| crystal | symmetry | system | method | remark | result |
|---|---|---|---|---|---|
| CoCu₂SiSe₄ | I4̄2m | - | PBEsol+SOC | not the ground state | electronic density of states near the Fermi level (within about 0.2 eV) 0.449 states/eV per atom; highest spin moment of any atom 2.075 μ_B; max. abs. orbital moment on a single atom 0.178 μ_B |
| Nb3Rh2Pt | P4/mmm | - | HSE12s | - | electronic density of states near the Fermi level (within about 0.2 eV) 0.671 states/eV per atom |
| Hf₃NbGa₂N₂ | P3m1 | - | AM05 | - | electronic density of states near the Fermi level (within about 0.2 eV) 0.436 states/eV per atom |
| HfPdIn | P6₃/mmc | - | r2SCAN | - | electronic density of states near the Fermi level (within about 0.2 eV) 0.494 states/eV per atom; free-carrier plasma energy averaged over all directions 5.419 eV; bare in-plane plasma frequency ωp,ab 3.570 eV; Drude ħω_p (c-axis component) 7.913 eV; ⟨ρλ⟩ (orientational average) 11.14 10⁻¹⁶ Ω m²; basal-plane ρλ 24.08 10⁻¹⁶ Ω m² |
| half-Heusler MgCuSb | - | in the MgRhSb lattice | mBEEF | - | electronic density of states near the Fermi level (within about 0.2 eV) 0.129 states/eV per atom |
| Ta5Ru | Cmmm | +3% uniaxial strain along [100] | PBEsol | - | electronic density of states near the Fermi level (within about 0.2 eV) 0.748 states/eV per atom; strain energy 9.257 meV per atom; uniaxial normal stress (compression negative) 6.375 GPa |
| MnIr₈ | I4/mmm | - | HSEsol | - | electronic density of states near the Fermi level (within about 0.2 eV) 0.535 states/eV per atom; spin polarisation in the vicinity of the Fermi level -3.14 %; highest spin moment of any atom 3.849 μ_B |
| TiAgNiAl | F-43m | on the lattice of TiRhNiAl | optB88-vdW | - | electronic density of states near the Fermi level (within about 0.2 eV) 0.534 states/eV per atom; avg. Fermi velocity vF 3.354 10⁵ m/s; highest spin moment of any atom 0.000 μ_B |
| C15 CaRh₂ | - | - | r2SCAN | - | electronic density of states near the Fermi level (within about 0.2 eV) 1.014 states/eV per atom |
| ScZrRu₂ | Fm3̄m | - | HSE06 | - | electronic density of states near the Fermi level (within about 0.2 eV) 0.339 states/eV per atom; avg. Fermi velocity vF 8.538 10⁵ m/s |
| V2SiMoC4 | P3m1 | -1.5% biaxial strain in the (0001) plane | BLYP | - | electronic density of states near the Fermi level (within about 0.2 eV) 0.592 states/eV per atom; strain energy 4.581 meV per atom; average of the two in-plane principal stresses (tension taken as positive) -3.928 GPa |
| SrNiAgZn₂ | Cmcm | - | HSE06 | - | electronic density of states near the Fermi level (within about 0.2 eV) 0.408 states/eV per atom |